We ran ωB97X-D3(BJ) on the reactant complex of the gas-phase protolysis Al(CH3CH(CH3)O)(CH3)2 + CH3CH2OH → Al(CH3CH2O)(CH3)2 + CH3CH(CH3)OH (spin singlet) and found that its molar entropy at 298 K and 1 bar referenced to the isolated reactants is -184.1 J/(mol K) and its net Hirshfeld charge on the first reactant moiety is -0.28 e. When Si-O bond cleavage in SiF3-OH by H3PO4 in aqueous solution (explicit solvation by 3 further H2O, 1 mol dm⁻³ etchant, by an associative mechanism) is calculated with LC-ωPBE-D3(BJ)/SMD//B3LYP-D4 (remark: this method missed its lab check; no saddle was found, so a constrained structure stands in for it), the ΔG(TS3, Si–O cleavage) vs. separated reactants at 25 °C is 43.9 kJ/mol.